DFT results

TiNbCAs [P-6m2] was studied in DFT (r2SCAN), where its ρλ product along the least favorable axis equals 43.8 ×10⁻¹⁶ Ω m². AcAl2 [P6/mmm, #191] was studied in DFT (r2SCAN), where its ρλ product along the least favorable axis equals 24.9 ×10⁻¹⁶ Ω m². Within DFT (r2SCAN), Ca3NiAl3Ge2 [P-62m, #189] is found to have a ρλ product along the least favorable axis of 30.0 ×10⁻¹⁶ Ω m². Within r2SCAN+rVV10, AgTe2Se [I4mm] is found to have a ρλ product along the least favorable axis of 38.9 ×10⁻¹⁶ Ω m². Within DFT (r2SCAN), Y2Mn2Ni15 [R-3m] is found to have a ρλ product along the least favorable axis of 19.3 ×10⁻¹⁶ Ω m² and a current spin polarization of 59 %. Pd5S2 [C2/c, #15] was studied in DFT (r2SCAN), where its ρλ product along the least favorable axis equals 29.2 ×10⁻¹⁶ Ω m². Ca3LaS4 [Cmmm, #65] was studied in DFT (r2SCAN), where its ρλ product along the least favorable axis equals 34.1 ×10⁻¹⁶ Ω m². WNiPd4 [C2/c, #15] was studied in DFT (r2SCAN), where its ρλ product along the least favorable axis equals 20.5 ×10⁻¹⁶ Ω m² and its current spin polarization equals 4 %.